At the SevenNet-l3i5 (machine-learned potential) level, ordered AlP0.75As0.25(11-20) [R3m, no. 160] (d_slab = 3.9 Å) shows a surface energy of 0.70 J/m2.
At the DFT (r2SCAN) level, a neutral C self-interstitial (C_i) in MoSiC2 [P3m1, no. 156] (32-atom supercell) shows a largest shift of a host atom of 0.740 Å.
At the rev-vdW-DF2 level, HfTaCN(11-20) [R3m, no. 160] (d_slab = 6.3 Å) shows a work function of 4.01 eV.
At the DFT (r2SCAN) level, a N atom occupying a C lattice site (N_C) in chromium gallium carbide MAX phase [P6_3/mmc, no. 194] (25% N doping) shows a lattice constant a of 2.859 Å, a lattice constant c of 12.38 Å, a mean distance from the doped site to its 6 nearest neighbours of 1.941 Å and a change in volume per atom of 0.155 %.
At the DFT-PBE level, Nb3Co8(100) [C2/m, no. 12] (d_slab = 12.0 Å) shows a net magnetic moment of 0.51 μB/atom.
At the vdW-DF-C09 level, a neutral O-site vacancy (V_O) in spinel MgRh2O4 (28-atom supercell) shows a calculated widest gap near the Fermi level of 0.749 eV and a calculated gap between filled and empty levels of 0.749 eV.
According to vdW-DF-cx, a sheet of CdI2-type hafnium disulfide (1L) has a formation energy of -1.71 eV/atom.
According to vdW-DF, a neutral In antisite on the Al site (In_Al) in Cu2InAlO4 [P2/m, no. 10] (32-atom supercell, referenced to the pure elements) has a formation energy of 3.79 eV.
At the DFT-PBEsol level, a Ge atom occupying a N lattice site (Ge_N) (site 1 of 2) in β-silicon nitride (substitution level 1/16) shows a substitution energy of 7.01 eV.
According to DFT-PBEsol, B2 cesium bromide has a mean electron effective mass of 0.29 m_e.
According to SevenNet-l3i5 (machine-learned potential), a neutral N-site vacancy (V_N) (site 1 of 2) in TaNbN [P31m, no. 157] (27-atom supercell, referenced to the pure elements) has a formation energy of 2.73 eV.
At the DFT-PBE level, α-quartz silica(0001) (d_slab = 7.4 Å) shows an ionization energy of 8.42 eV. When SiO2 (amorphous) is measured, the ionisation energy is 9.4 eV.
According to DFT (r2SCAN), Sn substituting for Ga in GaAlNP [Pmm2] (1 in 8) (remark: doubtful: it includes the strain energy of another functional's geometry) has a substitution energy of 1.50 eV.
According to PBEsol+D3(BJ), a sheet of ordered MgBr0.5Cl1.5 [C2/m, no. 12] (1L) has an ionization energy of 8.16 eV.
At the DFT-PBEsol level, a neutral Zn-site vacancy (V_Zn) (next to 3 S and 1 Se) in HgZnSSe [P3m1, no. 156] (32-atom supercell, referenced to the pure elements) shows a formation energy of 2.93 eV.
According to DFT-PBEsol, a Pb atom occupying a Sn lattice site (Pb_Sn) in Cu3Sn [P6_3/mmc, no. 194] (25% Pb doping) has a density of states within about 0.4 eV of the Fermi level of 0.285 states/eV per atom.